DFT results

Within HISS+SOC, Te2Se (space group P6_3mc, No. 186) is found to have a computed smallest direct gap of 0.577 eV.
Within HSE06, CsHg2GaSe4 (space group I222) is found to have a computed smallest direct gap of 2.378 eV.
Within HSE06, the SrBiBS4 (001) surface (space group C2/m, No. 12) (slab thickness = 14.6 Å) is found to have a computed smallest direct gap of 2.897 eV.
A (010)-oriented film of Ge3O4 (roughly 12 angstroms thick) was studied in HSE06, where its computed smallest direct gap equals 2.553 eV.
Within HSE06, the ScIrO4 (001) surface (space group P2_1/c, No. 14) (slab thickness = 10.5 Å) (remark: doubtful) is found to have a computed smallest direct gap of 0.274 eV.
Within HISS, the Rb2PdF3Cl (110) surface (space group Amm2, No. 38) (slab thickness = 3.5 Å) is found to have a computed smallest direct gap of 5.399 eV.
Within HSE06, the (100) surface of Cs2TiBr5I (space group I4mm) (7.7 Å film) is found to have a computed smallest direct gap of 2.612 eV.
MgAl2GeN4 (space group I-42m, No. 121) was studied in N12-SX, where its computed smallest direct gap equals 4.782 eV.